Within vdW-DF2, HCOOH adsorbate on the clean (110) surface of tungsten (undissociated, 0.88 molecules/nm²) is found to have a d_min(C_ads-W_surf) of 2.24 Å.